Crystal, Symmetry, Functional, Result, experimental value
Li6 O4 Zn1, No. 137, r2SCAN+rVV10, density 2.94 g/cm³; energy above competing phases -9 meV/atom; cohesive energy 4.04 eV/atom, -
Ag1 Pb15 Te24, No. 1, r2SCAN+rVV10, density 7.79 g/cm³; energy above competing phases 82 meV/atom; cohesive energy 3.03 eV/atom; states at Fermi level 0.26 per eV per atom, -
Ag4 Cu8 P3 Pt1 S16, No. 1, DFT-r2SCAN, density 4.83 g/cm³; energy above competing phases 54 meV/atom; cohesive energy 3.58 eV/atom, -
MnGeO3 ilmenite, -, r2SCAN+U, density 5.57 g/cm³; energy above competing phases -11 meV/atom, "MnGeO3 (orthopyroxene, Pbca): density = 4.777 g/cm³ (calculated from lattice constants, X-ray diffraction)"
Ge1 N4 Si1 Zn2, No. 4, DFT-r2SCAN, density 5.53 g/cm³; energy above competing phases 6 meV/atom; cohesive energy 4.48 eV/atom, -
Nb3AlC2, P63/mmc, DFT-r2SCAN, density 6.79 g/cm³; energy above competing phases -1 meV/atom; cohesive energy 6.98 eV/atom; states at Fermi level 0.24 per eV per atom, -
Mo1 N1, No. 194, DFT-PBEsol, density 9.31 g/cm³; energy above competing phases 21 meV/atom; states at Fermi level 0.37 per eV per atom, Mo1 N1 (hexagonal): density = 9.2 g/cm³ (298 K)
atokite (Pd3Sn), -, DFT (LDA), density 11.91 g/cm³; energy above competing phases -62 meV/atom; states at Fermi level 0.22 per eV per atom, -
Na2 P3 Pd3, No. 71, DFT-r2SCAN, density 5.50 g/cm³; energy above competing phases 29 meV/atom; cohesive energy 3.63 eV/atom; states at Fermi level 0.55 per eV per atom, -
Cu1 Mo2 O7, No. 13, DFT-r2SCAN, density 4.01 g/cm³; energy above competing phases 54 meV/atom; cohesive energy 5.27 eV/atom, -
Mo5 Nb6 Os1, No. 71, DFT-r2SCAN, density 10.26 g/cm³; energy above competing phases -9 meV/atom; cohesive energy 6.44 eV/atom; states at Fermi level 0.53 per eV per atom, -
Al4 La1 Mg8, No. 139, DFT-r2SCAN, density 2.64 g/cm³; energy above competing phases 27 meV/atom; cohesive energy 2.59 eV/atom; states at Fermi level 0.38 per eV per atom, -